Simulation summary

Ag8In7TcTe8Se8 (C2), (100) slab by DFT-r2SCAN -> E_surf 0.39 J/m²
Bi3SbTe6 (R3m) by r²SCAN+rVV10 -> volumetric mass density 7.25 g cm⁻³, energy relative to the most stable decomposition products 1 meV per atom, cohesion energy 2.75 eV atom⁻¹
Cr2Mn3Ga (P-3m1) by DFT-r2SCAN -> bulk modulus B0 87 GPa
Mg2AsN3 (Cmc2_1), Cl in an interstitial position by the study of a defect (r²SCAN, against HSE06's band edges) -> defect formation energy E_f (EF at midgap, most favorable chemical potentials) 6.22 eV, formation energy of the interstitial with the Fermi level at midgap, referenced to the pure element 3.65 eV
ZrSnO4 (Cmmm), (100) slab by HSE06, as a correction to r²SCAN -> EA (HSE06) 4.65 eV, HSE06 ionization potential 8.54 eV
Cu15Mg8CrO32 (C2/m) by r²SCAN+U (remark: the magnetic order is undecided) -> total magnetic moment per atom 0.05 Bohr magnetons per atom
NaCaMgFeSi4O12 (C2) by r²SCAN+U -> max. atomic moment 4.03 Bohr magnetons, Js 0.00 T, FM stabilisation energy against the most favourable competing order -4 meV per magnetic atom
PuNi3-type NdIr3, (0001) slab by DFT-r2SCAN -> E_surf 1.92 J/m²
Ti2NbC2 (C2/c), dilute Se impurity by DFT-r2SCAN -> C-site substitutional solution enthalpy of Se 0.35 eV, C-site substitutional solution enthalpy of Se at solute saturation 2.80 eV, volume change per Se atom substituting for C 13.2 Å^3
yellow-phase RbPbI3 by DD-r²SCANH with spin-orbit coupling -> energy by which the lowest direct gap exceeds the band gap with the DD-r2SCANH functional 0.06 eV
TiO(SO4) (Pnma) by DFT-HSE06 (remark: or more) -> HSE06 conduction-band effective mass in the heavy-mass direction 50 mₑ
HfTiC (C2/m), neutral vacant C site by r²SCAN with the RPA's correction -> energy to create a vacancy of the most electronegative constituent (RPA-corrected) 2.74 eV